With HSE06-D3(BJ)//r²SCAN+rVV10, we obtain for the reaction GeH4(g) + Cl* → H* + GeH3Cl(g) (exchange with a surface group; the two bonds swap partners) at a surface Si atom on Cl-terminated Si(001)-(2×1) under −1.5% biaxial strain (2.29 nm² supercell) (remark: not checked against measurements; includes a rearrangement after desorption) a ΔE_des of the gaseous product of -0.01 eV.

Calculations on the etch step (*O)2SiF2 + HF(g) + H2O(g) → (*O)SiF3 + *OH + H2O(g) (HF breaking the Si-O back bond, with H2O as the proton's relay; once the site has reacted with 1 HF) on α-cristobalite SiO2(101) with 4.9 × 10¹⁴ F atoms per cm² (1.63 nm² supercell) with ωB97M-V//r²SCAN+rVV10 with a CCSD(T) cluster correction (remark: not checked against measurements; a better way to the gas may need less) yield an energy change on desorption of the gaseous product of 0.45 eV.

Calculations on the reaction AsH3(g) + Cl* → AsH2* + HCl(g) (exchange with a surface group; the two bonds swap partners) at a surface Ge atom next to Ge on Cl/Si(001)-(2×1) (2.36 nm² supercell) with RPBE//r²SCAN+rVV10 (remark: not checked against measurements; includes a rearrangement after desorption) yield a ΔE_des of the gaseous product of -0.98 eV.